First-principles data

| Crystal | Case | Method | Remark | Result |
|---|---|---|---|---|
| Ni single atom + V_Se(top) in free-standing 1H-MoSe₂ monolayer | adsorbed from above, 80-atom sheet supercell | HSE06+rVV10 on r²SCAN+rVV10 geometries | - | highest filled level relative to the vacuum (on the atom's side) -5.72 eV; lowest empty level relative to the vacuum (on the atom's side) -4.14 eV |
| one Ni atom on free-standing pristine monolayer h-BN, at 2% biaxial tension | where it lands, in a periodic sheet of 72 atoms | HSE06+rVV10 on r²SCAN+rVV10 geometries | - | highest filled level relative to the vacuum (on the atom's side) -4.56 eV; lowest empty level relative to the vacuum (on the atom's side) -2.26 eV |
| one V atom on free-standing monolayer 1H-MoS2 with a vacancy of one Mo and all its six S neighbours | where it lands, in a periodic sheet of 74 atoms | HSE06+rVV10 on r²SCAN+rVV10 geometries | - | highest filled level relative to the vacuum (on the atom's side) -6.14 eV; lowest empty level relative to the vacuum (on the atom's side) -5.40 eV |
| one gallium atom on an unsupported GaSe monolayer with one selenium vacancy on the upper side | adsorbed from above, 63-atom sheet supercell | HSE06+rVV10 on r²SCAN+rVV10 geometries | - | highest filled level relative to the vacuum (on the atom's side) -5.35 eV; lowest empty level relative to the vacuum (on the atom's side) -4.30 eV |
| one Fe atom on free-standing monolayer 1H-WSe2 with two Se vacancies, one in each face and as close as they can be | where it lands, in a periodic sheet of 79 atoms | HSE06+rVV10 on r²SCAN+rVV10 geometries | - | highest filled level relative to the vacuum (on the atom's side) -4.64 eV; lowest empty level relative to the vacuum (on the atom's side) -3.86 eV |
| one Na atom on defect-free freestanding single-layer 1H-MoSe₂ | adsorbed state, 81-atom supercell of the sheet | r²SCAN+rVV10 | the spin state depends on the k-mesh | highest filled level relative to the vacuum (on the atom's side) -3.39 eV; lowest empty level relative to the vacuum (on the atom's side) -3.30 eV |
| pristine monolayer hexagonal BN (h-BN), free-standing, with a single chromium atom on it | adsorbed state, 72-atom supercell of the sheet | HSE06+rVV10 on r²SCAN+rVV10 geometries | - | highest filled level relative to the vacuum (on the atom's side) -4.09 eV; lowest empty level relative to the vacuum (on the atom's side) -1.68 eV |
| one Ca atom on a perfect, vacancy-free 1T-HfS₂ ML sheet (freestanding) | adsorbed state, 48-atom supercell of the sheet | HSE06+rVV10 on r²SCAN+rVV10 geometries | the spin state depends on the k-mesh | highest filled level relative to the vacuum (on the atom's side) -3.99 eV; lowest empty level relative to the vacuum (on the atom's side) -3.73 eV |
| one Ga atom on a free-standing 1H-MoS₂ sheet missing one complete MoS_6 trigonal prism | adsorbed state, 74-atom supercell of the sheet | HSE06+rVV10 on r²SCAN+rVV10 geometries | - | highest filled level relative to the vacuum (on the atom's side) -6.22 eV; lowest empty level relative to the vacuum (on the atom's side) -5.36 eV |
| free-standing h-BN monolayer with one six-membered ring removed, plus one Ti adatom | adsorbed state, 66-atom supercell of the sheet | r²SCAN+rVV10 | - | highest filled level relative to the vacuum (on the atom's side) -4.98 eV; lowest empty level relative to the vacuum (on the atom's side) -3.59 eV |
| one Cu atom on free-standing monolayer 1H-WSe2 with a vacancy of one W and all its six Se neighbours | where it lands, in a periodic sheet of 74 atoms | HSE06+rVV10 on r²SCAN+rVV10 geometries | - | highest filled level relative to the vacuum (on the atom's side) -5.49 eV; lowest empty level relative to the vacuum (on the atom's side) -5.06 eV |
| isolated Na atom on suspended single-layer h-BN containing a V_B, strained 6% biaxially in tension | adsorbed state, 71-atom supercell of the sheet | HSE06+rVV10 on r²SCAN+rVV10 geometries | - | highest filled level relative to the vacuum (on the atom's side) -5.77 eV; lowest empty level relative to the vacuum (on the atom's side) -4.03 eV |
| one Sb atom on a perfect, vacancy-free 1T-PtS₂ ML sheet (freestanding) | adsorbed state, 48-atom supercell of the sheet | r²SCAN+rVV10 | - | highest filled level relative to the vacuum (on the atom's side) -5.62 eV; lowest empty level relative to the vacuum (on the atom's side) -4.95 eV |
| one Sb atom on a free-standing octahedral (1T) PtSe₂ monolayer missing one Se atom from its upper face | adsorbed from above, 47-atom sheet supercell | r²SCAN+rVV10 | - | highest filled level relative to the vacuum (on the atom's side) -5.52 eV; lowest empty level relative to the vacuum (on the atom's side) -5.39 eV |
| one Cr atom on free-standing monolayer 1T-PtSe2 with one Pt vacancy | where it lands from above, in a periodic sheet of 47 atoms | r²SCAN+rVV10 | - | highest filled level relative to the vacuum (on the atom's side) -5.82 eV; lowest empty level relative to the vacuum (on the atom's side) -5.71 eV |
| one Ca atom on defect-free freestanding single-layer 1H-MoS₂ | adsorbed state, 81-atom supercell of the sheet | r²SCAN+rVV10 | the spin state depends on the k-mesh | highest filled level relative to the vacuum (on the atom's side) -3.74 eV; lowest empty level relative to the vacuum (on the atom's side) -3.67 eV |
| single Sr atom on freestanding pristine hexagonal bilayer SiO₂ | adsorbed state, 84-atom supercell of the sheet | r²SCAN+rVV10 | - | highest filled level relative to the vacuum (on the atom's side) -2.89 eV; lowest empty level relative to the vacuum (on the atom's side) -2.35 eV |
| one Sn atom on free-standing pristine monolayer 1T-HfSe2 | where it lands, in a periodic sheet of 48 atoms | r²SCAN+rVV10 | the spin state depends on the k-mesh | highest filled level relative to the vacuum (on the atom's side) -4.62 eV; lowest empty level relative to the vacuum (on the atom's side) -4.55 eV |
| one V atom on free-standing monolayer h-BN with an isolated B vacancy, rim-substituted by 3 O atoms | adsorbed state, 71-atom supercell of the sheet | r²SCAN+rVV10 | - | highest filled level relative to the vacuum (on the atom's side) -2.54 eV; lowest empty level relative to the vacuum (on the atom's side) -1.87 eV |
| one Au atom on defect-free freestanding single-layer InSe | adsorbed state, 64-atom supercell of the sheet | HSE06+rVV10 on r²SCAN+rVV10 geometries | - | highest filled level relative to the vacuum (on the atom's side) -5.04 eV; lowest empty level relative to the vacuum (on the atom's side) -4.46 eV |
| one Mn atom on unsupported monolayer h-BN with a four-atom pore (one B and its three neighbours missing) | adsorbed state, 68-atom supercell of the sheet | r²SCAN+rVV10 | - | highest filled level relative to the vacuum (on the atom's side) -3.38 eV; lowest empty level relative to the vacuum (on the atom's side) -2.41 eV |
| one Pd adatom on free-standing monolayer h-BN with a four-atom hole (one N and its three neighbours) whose 6 rim atoms each carry one H | adsorbed state, 74-atom supercell of the sheet | HSE06+rVV10 on r²SCAN+rVV10 geometries | - | highest filled level relative to the vacuum (on the atom's side) -5.40 eV; lowest empty level relative to the vacuum (on the atom's side) -2.41 eV |
| one Mo atom on free-standing monolayer 1H-MoS2 with two neighbouring empty S columns | where it lands, in a periodic sheet of 77 atoms | HSE06+rVV10 on r²SCAN+rVV10 geometries | - | highest filled level relative to the vacuum (on the atom's side) -5.75 eV; lowest empty level relative to the vacuum (on the atom's side) -4.76 eV |
| free-standing monolayer 1H-MoS2 with a vacancy of one Mo and all its six S neighbours | sheet supercell, N_atoms = 74 | r²SCAN+rVV10 | - | highest filled level relative to the vacuum -5.71 eV; lowest empty level relative to the vacuum -5.42 eV |